DFT results

Calculations on BaIn2PdSn (I4mm) with r²SCAN yield a theoretical VBM–CBM gap of 0.00 eV.

Calculations on F6HgPb2 (Immm) with HSE yield a theoretical VBM–CBM gap of 4.17 eV.

Calculations on AuScSe3Sr (P21/m) with r²SCAN yield a theoretical VBM–CBM gap of 0.05 eV.

Calculations on La2O5PdRa (P4/mbm) with HSE yield a theoretical VBM–CBM gap of 4.21 eV.

Calculations on Ba8ZnGa2 (C2/m) with r²SCAN yield a theoretical VBM–CBM gap of 0.00 eV.

Calculations on TaNi2Te2 (Pnma) with HSE yield a theoretical VBM–CBM gap of 0.00 eV.

Calculations on K2MgMo4O16Zr (C2/m) with HSE yield a theoretical VBM–CBM gap of 4.63 eV.

Calculations on RbTaSBr4 (C2) with r2SCAN+rVV10 yield a theoretical VBM–CBM gap of 2.23 eV.